r2SCAN+rVV10 run on 1T-HfS₂ (P3̄m1, no. 164), Mo replacing Hf (remark: this charge state isn't settled) finished: Bader charge of the Mo atom in charge state +2 = 1.75 e, Bader charge of the Mo atom in charge state +1 = 1.67 e, Bader charge of the Mo atom in charge state 0 = 1.60 e, Bader charge of the Mo atom in charge state -1 = 1.43 e